{"compound": "c-In2O3", "system": "sodium incorporated on the indium sublattice (Na_In), charge -1, spin 1/2, on the In site with 6 O at a mean 2.18 Å, about C1 symmetry, nucleus: In with 6 O at 2.13 to 2.25 Å, 2.22 Å from the atom with the most spin", "method": "PBEsol on HSE06 geometries", "remark": "this charge is never the stable one", "quadrupolar coupling constant CQ of ¹¹⁵In [MHz]": 151, "spin density integrated over the atom's Voronoi cell [electrons]": -0.005}
{"compound": "InGaZnO4", "space_group": "P2/m", "system": "nitrogen interstitial (N_i), Ga and Zn ordered in rows, charge +2, spin 1/2, about Cs symmetry, nucleus: In with 6 O at 2.10 to 2.39 Å, 3.07 Å from the atom with the most spin, mean of 2 alike", "method": "DD-PBE0 on HSE06 geometries", "remark": "the sign means little, as η is near 1", "quadrupolar coupling constant CQ of ¹¹⁵In [MHz]": 196}